Calculated properties

Ru(dmbd) adsorbed on Ru(0001), dmbd: 2,3-dimethylbutadiene; rev-vdW-DF2; minimum Ru-Ru bond length between adsorbate and surface 2.35 Å; longest Ru-C bond length in the adsorbate 2.23 Å; max. C-C bond length (adsorbate) 1.51 Å